Formula; Symmetry; Case; Method; Volume [Å³/atom]
orthorhombic ordered SnSe₀.₈Te₀.₂; Immm, orthorhombic; -; PET-OMat-S (machine-learned potential); 28.8
rhombohedral ordered AlP₀.₇₅As₀.₂₅; R3m, rhombohedral; -1.5% biaxial strain in the (0001) plane; r2SCAN meta-GGA; 20.6